DFT results

Task: estimate the BEEF-vdW on rev-vdW-DF2 geometries result for an ordered monolayer of the carboxylic acid C13H10O2 (R-COOH → RCOO* + H*, R = biphenyl-4-yl, H* on a surface anion) on clean alpha-Al$_{2}$O$_{3}$ (0001) (remark: not checked against measurements; a small difference, which magnifies errors).
Answer: incremental reaction energy per added molecule (2.56 → 3.41 nm⁻², negative if exothermic) -3.5 eV and incremental reaction energy per added molecule (3.41 → 5.11 nm⁻², negative if exothermic) -1.2 eV

Q: What does r²SCAN+rVV10 on rev-vdW-DF2 geometries give for an ordered monolayer of the thiol C6H6S (R-SH → RS* + ½ H2, R = phenyl) on adsorbate-free TiN(100) (remark: not checked against measurements; a small difference, which magnifies errors)?
A: The incremental reaction energy per added molecule (3.20 → 3.74 nm⁻², negative if exothermic) is -0.9 eV and the incremental reaction energy per added molecule (3.74 → 4.48 nm⁻², negative if exothermic) is -0.5 eV.

Q: What does optB88-vdW on rev-vdW-DF2 geometries give for an ordered monolayer of the carboxylic acid C7H6O2 (R-COOH → RCOO* + ½ H2, R = phenyl) on bare Cu(111) (remark: not checked against measurements; a small difference, which magnifies errors)?
A: The incremental reaction energy per added molecule (3.64 → 4.55 nm⁻², negative if exothermic) is -1.8 eV and the incremental reaction energy per added molecule (4.55 → 5.21 nm⁻², negative if exothermic) is -0.1 eV.

Task: estimate the r²SCAN+rVV10 on rev-vdW-DF2 geometries result for an ordered monolayer of the silanetriol C7H10O3Si (O-H* + R-Si(OH)3 → O-Si(OH)2R* + H2O, R = benzyl) on α-cristobalite SiO$_{2}$(101) with 4.9 Q³ silanols per nm² (remark: not checked against measurements; the silanes aren't cross-linked; a small difference, which magnifies errors).
Answer: incremental reaction energy per added molecule (2.45 → 4.90 nm⁻², negative if exothermic) -0.8 eV

Task: estimate the rev-vdW-DF2//r²SCAN+rVV10 result for an inhibitor layer of octylphosphonic acid (bound by OctPO3H2 → PC8H18O3* + ½ H2) on clean W(110) (1.48 nm² cell) (remark: r2SCAN+rVV10 missed its lab check on layers' densities and losses; its electronic state is in doubt).
Answer: ΔE$_{rxn}$ per added molecule, 4.7 → 5.4 nm⁻² -2.01 eV and ΔE$_{rxn}$ per added molecule, 5.4 → 6.1 nm⁻² 0.06 eV

Q: What does optB88-vdW on rev-vdW-DF2 geometries give for an ordered monolayer of the thiol C11H25NS (R-SH → RS* + H*, R = 11-aminoundecyl, H* on a surface anion) on HfO$_{2}$(-111) (monoclinic, clean surface) (remark: not checked against measurements; a small difference, which magnifies errors; at one density or more, protons moved, so the layer isn't quite the equation's product)?
A: The incremental reaction energy per added molecule (2.29 → 4.58 nm⁻², negative if exothermic) is -2.3 eV.

Q: What does RPBE//r²SCAN+rVV10 give for an inhibitor layer of methoxytrimethylsilane (bound by SiMe3(OMe) → SiC4H11O* + ½ H2) on clean Ru(0001) (1.57 nm² cell) (remark: r2SCAN+rVV10 missed its lab check on layers' densities and losses)?
A: The ΔE$_{rxn}$ per added molecule, 0 → 0.6 nm⁻² is 0.60 eV.

Q: What does r²SCAN+rVV10 on rev-vdW-DF2 geometries give for an ordered monolayer of the phosphonic acid C11H25O4P (R-PO(OH)2 → RPO3H* + ½ H2, R = 11-hydroxyundecyl) on clean Mo(110) (remark: not checked against measurements; a small difference, which magnifies errors)?
A: The incremental reaction energy per added molecule (3.58 → 4.09 nm⁻², negative if exothermic) is -5.0 eV and the incremental reaction energy per added molecule (4.09 → 4.77 nm⁻², negative if exothermic) is -5.0 eV.